## Zr₆PdIn (Pm-3, No. 200)
vdW-DF-cx results
computed band gap E_g: 0.0 eV

## CaInAlCl₅F (P1, No. 1)
hybrid DFT (HSE06) results
computed band gap E_g: 4.9 eV

## TaW₃ (Immm, No. 71), biaxial ε_∥ = +2%, (001) plane
DFT (PBEsol) results
computed band gap E_g: 0.0 eV

## La4Mg3Ga (R-3m), +3% uniaxial strain along [1-100]
hybrid DFT (HSE06) results
computed band gap E_g: 0.0 eV

## Zn₇S₂Se₃Te₂ (R3m, No. 160)
hybrid DFT (HSE06) results
computed band gap E_g: 1.3 eV

## KNaSrSn (F-43m, No. 216)
hybrid DFT (HSE06) results
computed band gap E_g: 1.3 eV

## Sr2GeO4 (P21/c)
hybrid DFT (HSE06) results
computed band gap E_g: 5.5 eV

## CuSiSbS (R3m, No. 160)
WC results
computed band gap E_g: 0.2 eV